Simulation summary

- orthorhombic CuMoO₄ (Cmmm, #65): DFT (PBEsol) (remark: doubtful) lowest zone-center optical phonon frequency (negative if imaginary) -80.21 1/cm
- tetragonal Ag₄AlSc₅ (P4/mmm, #123), biaxially strained by +1.5% in the (100) plane: r2SCAN meta-GGA electronic density of states near the Fermi level (within about 0.2 eV) 0.650 states/eV per atom, energy relative to the unstrained structure 2.038 meV/atom, average in-plane stress (σxx + σyy)/2 (tensile > 0) 1.255 GPa